{"compound": "SbF", "space_group": "R-3m", "method": "vdW-DF-cx", "volume per atom [A^3/atom]": 19.1}
{"compound": "BaSe₂", "space_group": "C2/c", "system": "temperature: 300", "method": "r2SCAN+rVV10", "lattice thermal conductivity along the most conductive direction at room temperature (BTE, r2SCAN) [W m⁻¹ K⁻¹]": 2.23, "isotope-pure κph at room temperature, averaged over directions (BTE, r2SCAN) [W m⁻¹ K⁻¹]": 1.83, "r2SCAN BTE 4ph share of heat-carrying phonon scattering at room temperature [%]": 10.8, "mean free path above which phonons carry half of the heat at room temperature (Boltzmann transport, r²SCAN) [nm]": 14.2, "a-axis lattice thermal conductivity at room temperature (r2SCAN, phonon BTE) [W m⁻¹ K⁻¹]": 1.56, "κ_lat,b (300 K, BTE, r2SCAN) [W m⁻¹ K⁻¹]": 1.72}
{"compound": "ordered W₀.₅Mo₀.₅SiP₃", "space_group": "P3̄m1", "method": "rev-vdW-DF2", "density [g/cm3]": 4.84, "energy relative to competing phases [meV/atom]": 29}
{"compound": "HP-Bi₂O₃", "space_group": "P31c", "method": "r2SCAN+rVV10", "net magnetization [μB per atom]": 0.00}